Computed values

We ran r2SCAN on CaF₂ (Pnma, orthorhombic) and found that its density is 3.52 g/cm³, its energy above competing phases is 35 meV/atom and its cohesive energy is 5.49 eV/atom. In experiments on CaF2 (Fm-3m), the density is 3.18 g/cm³ (natural) and the cohesive energy is 5.36 eV per atom (heats of formation).

When Zr₂TiN₃ (P-3m1, trigonal) is calculated with r2SCAN, the density is 6.72 g/cm³, the energy above competing phases is 54 meV/atom, the cohesive energy is 6.97 eV/atom and the states at Fermi level is 0.34 per eV per atom.

We ran r2SCAN+rVV10 on eitelite Na₂Mg(CO₃)₂ and found that its density is 2.81 g/cm³, its energy above competing phases is -9 meV/atom and its cohesive energy is 5.40 eV/atom. As measured, Na2Mg(CO3)2 (R-3) has a density of 2.73 g/cm³ (eitelite).

When Mn₅Si₃ (P6₃/mcm, hexagonal) is calculated with PBEsol, the density is 6.75 g/cm³, the energy above competing phases is 59 meV/atom and the states at Fermi level is 1.19 per eV per atom. When it is measured, the density is 5.985 g/cm³ (X-ray).

When AuAsSe (Pnma, orthorhombic) is calculated with r2SCAN, the density is 7.75 g/cm³, the energy above competing phases is 153 meV/atom, the cohesive energy is 2.92 eV/atom and the states at Fermi level is 0.18 per eV per atom.

When L12 LaPd₃ (Pm-3m, cubic) is calculated with r2SCAN, the density is 10.26 g/cm³, the energy above competing phases is -59 meV/atom, the cohesive energy is 4.88 eV/atom and the states at Fermi level is 0.23 per eV per atom.

When HfVP (Pnma, orthorhombic) is calculated with r2SCAN, the density is 9.71 g/cm³, the energy above competing phases is -146 meV/atom, the cohesive energy is 5.98 eV/atom and the states at Fermi level is 0.42 per eV per atom.

We ran r2SCAN on Cu₂PSe₄ (I-42m, tetragonal) and found that its density is 4.99 g/cm³, its energy above competing phases is -8 meV/atom, its cohesive energy is 3.22 eV/atom and its states at Fermi level is 0.97 per eV per atom.